Calculated properties

* unsupported (100) nanosheet comprising 6 cationic layers of m-Hf₀.₅Zr₀.₅O₂ (P21/c), Hf and Zr in alternate planes, with 1 NH3 taken up on each face per 27 Å² cell: HSE06 on r2SCAN+rVV10 geometries (remark: not checked against measurements) surface energy per unit area (mean of both faces, relative to the crystal and free NH3 at 0 K) 0.91 J/m², ΔE vs. bulk m-phase (P21/c) and free NH₃ at 0 K 259.7 meV per cation, binding energy per adsorbed NH₃ relative to the pristine film (negative for favorable binding) -1.378 eV
* fluorinated α-Al₂O₃ (0001) surface with an F coverage of 15.3 nm⁻², ligand transfer F* + GeCl4 → Cl* + GeFCl3, which hands Cl to a top Al atom (originally bonded to 3 O and 3 F), 1.37 nm² cell: transition-state theory on RPBE//r2SCAN+rVV10 (remark: r2SCAN+rVV10 missed its lab check on barriers; a lower path may exist; a surface atom is also pulled from its site) common logarithm of the reaction frequency per free site in s⁻¹ at 150 °C, gas supplied at 1 Torr -43.6, common logarithm of the reaction frequency per free site in s⁻¹ at 250 °C, gas supplied at 1 Torr -34.9, common logarithm of the reaction frequency per free site in s⁻¹ at 350 °C, gas supplied at 1 Torr -29.0
* isolated neutral He–Fe atom pair, lowest electronic state found, head-on collision, by centre-of-mass energy: scalar-relativistic ωB97M-V (remark: not checked against measurements) distance of closest approach r0 at E = 1 eV 1.731 Å, distance of closest approach r0 at E = 3 eV 1.298 Å, distance of closest approach r0 at E = 10 eV 0.996 Å, distance of closest approach r0 at E = 30 eV 0.767 Å, distance of closest approach r0 at E = 100 eV 0.533 Å, distance of closest approach r0 at E = 300 eV 0.3633 Å
* amorphous In-Ga-Zn oxide (In:Ga:Zn = 1:1:2), Ga atom (bonded to 4 O; 3.69 Å from the defect) at an O vacancy (charge 0; the missing O was bonded to 2 Ga and 1 Zn; nearest metals Ga at 1.6 Å, Ga at 1.6 Å, Zn at 2.4 Å, Zn at 3.2 Å and Zn at 3.6 Å): DFT-r2SCAN (remark: not checked against measurements; a learned potential made the glass; with the core hole its sign may differ) initial-state gallium 1s core-electron binding energy minus its mean value in the film without defects -0.09 eV, initial-state gallium 1s core-electron binding energy minus that of the same atom without the defect -0.01 eV
* Pt(acac) adsorbed on Pt(111), acac: acetylacetonate: rev-vdW-DF2 net charge of the adsorbed species by Bader analysis 0.17 e, work-function difference between the surface with and without the adsorbate, one adsorbate per 1.29 nm² -1.03 eV, ω_max of the adsorbate (harmonic) 3115 cm^-1
* Si(100)-(2×1), with one H on each dimer atom, reaction Si-H* + AlMe2Cl → Si-AlMeCl* + CH4 (ligand exchange on a hydrogen-ended surface), 1.18 nm² cell: transition-state theory on HSE06-D3(BJ)//r2SCAN+rVV10 with a CCSD(T) cluster correction (remark: not checked against measurements) log_10 k(300 °C) for barrier crossing by the adsorbed reactant (k in s⁻¹) -0.5, log_10 k(400 °C) for barrier crossing by the adsorbed reactant (k in s⁻¹) 1.3
* clean Cu(111), ordered monolayer of the carboxylic acid C12H24O2 (R-COOH → RCOO* + ½ H2, R = undecyl), 5.21 molecules per nm², 2 per cell: optB88-vdW on rev-vdW-DF2 geometries (remark: not checked against measurements; noisy by about 0.05 eV) work function Φ of the uncoated substrate 5.09 eV
* alpha-quartz SiO₂ (#154), Al dopant on a Si site next to F at an interstitial site, charge +1, spin 1/2, about C1 symmetry, nucleus: O with 2 Si at 1.60 to 1.63 Å, 2.52 Å from the atom with the most spin: DFT-HSE06 (remark: a lower, rearranged state exists; HSE06, which gave the structure, may spread the hole too far) ¹⁷O principal hyperfine coupling constant (smallest in magnitude) 4.71 MHz, ¹⁷O A-tensor eigenvalue of intermediate magnitude 4.87 MHz, ¹⁷O A-tensor eigenvalue of largest magnitude -47.8 MHz, core spin-polarisation contribution to A_iso(¹⁷O) 14.5 MHz
* an isolated pair of neutral Ni and Hf atoms, lowest electronic state found, relative to the separate atoms: scalar-relativistic ωB97M-V (remark: not checked against measurements) potential energy of interaction with the atoms 0.7 Å apart 698.1 eV, potential energy of interaction with the atoms 0.8 Å apart 386.1 eV, potential energy of interaction with the atoms 0.9 Å apart 221.4 eV
* amorphous InGaZnO4 (cooled at 3 K/ps), In atom (bonded to 5 O; 2.33 Å from the defect) at an O vacancy holding two H (charge +2; as one H on metal and a hydroxyl; the missing O was bonded to 3 Ga; nearest metals Ga at 1.6 Å, Ga at 2.1 Å, Ga at 2.7 Å, Ga at 2.9 Å and In at 3.4 Å): DFT-r2SCAN (remark: such values missed their lab check, which had only other elements; a learned potential made the glass; includes a lasting rearrangement of the glass) indium-115 quadrupolar coupling C_Q 259 MHz, EFG tensor asymmetry 0.85
* C-containing (213̄1) twin boundary (TB) in HCP Ru, 1.07 solute atoms per nm²: DFT-PBEsol (remark: the same calculation in r2SCAN missed its lab check) segregation energy at the most stable site, relative to the most stable site in bulk Ru (negative = bound) -1.55 eV
* 4H-SiC, O at an interstitial site, net spin 1 μB at charge -1 and 0 μB at charge -2, in a metastable form at charge -1: DFT-HSE06 (remark: one charge is never the lowest (negative U); such energies were too low in their lab check) photon energy of vertical emission on electron capture at charge -1, if radiative 1.25 eV, vertical optical ionization energy, electron to the conduction band, initial charge state -2 2.75 eV, vertical emission energy for radiative hole capture at charge state -2 0.39 eV, E_abs for hole photoemission to the valence band from q = -1 (vertical) 1.89 eV
* isolated neutral Sr–Au atom pair, lowest electronic state found, relative to the separate atoms: scalar-relativistic PBE0 (remark: not checked against measurements) potential energy of interaction with the atoms 0.8 Å apart 661.6 eV, potential energy of interaction with the atoms 0.9 Å apart 403.4 eV, potential energy of interaction with the atoms 1 Å apart 249.7 eV, potential energy of interaction with the atoms 1.1 Å apart 157.5 eV, potential energy of interaction with the atoms 1.2 Å apart 100.8 eV, potential energy of interaction with the atoms 1.3 Å apart 65.18 eV
* GaN (wurtzite), In content 8.33% of cation sites, (0001) film at +2% biaxial strain, one quasi-random Ga44In4N48 cell: DFT-r2SCAN (remark: the same calculation in r2SCAN+rVV10 missed its lab check) electronic dielectric constant in the basal plane 5.74, ε∞ parallel to c 5.75
* free-standing wz-ZnO(101̄0) (bulk space group P6_3mc, thickness of 6 cation layers), 2×1 cell, with 3 HF taken up on each face per 34 Å² cell: r2SCAN+rVV10 (remark: not checked against measurements) polar displacement in the middle of the film as a fraction of the bulk value, along the bulk displacement direction 100 %, magnitude of the in-plane relative cation–anion displacement in the middle of the slab 0.625 Å, absolute value of the out-of-plane polar displacement u_OOP (cations relative to anions, slab centre) 0.001 Å
* GaAs (P63mc), slip by 1/3[1-100] on (0001), in the glide set: LDA on r2SCAN geometries (remark: not checked against measurements) γ_usf with in-plane atomic positions held fixed and relaxation along the plane normal 1339 mJ/m², GSFE at full slip (normal relaxation only) -31.5 mJ/m²